Simulation summary

BeB2N2 (space group R-3m) was studied in r²SCAN, where its magnetic moment per atom equals 0.00 μ_B/atom.
Ga1 Mg2 Ni1 (space group P63/mmc, #194) was studied in r²SCAN, where its crystal density equals 4.47 g/cc, its formation energy with respect to competing phases equals 27 meV/atom, its cohesive energy equals 2.98 eV/atom and its density of states at the Fermi level equals 0.30 per eV per atom.